Fr3IrF6 [C2/m] by r2SCAN shifted to the HSE06 gap+SOC => refractive index at long wavelengths 1.55, electronic permittivity 2.40, refractive index at 589 nm 1.56, birefringence at long wavelengths 0.002, birefringence at 589 nm 0.002, Abbe number 53
AgAlCr4Se8 [F-43m] by r2SCAN shifted to the HSE06 gap => refractive index at long wavelengths 3.09, electronic permittivity 9.52, refractive index at 589 nm 3.88, onset of direct absorption at 1 per μm 1.77 eV, theoretical onset above band gap 0.42 eV, onset of direct absorption at 10 per μm 1.94 eV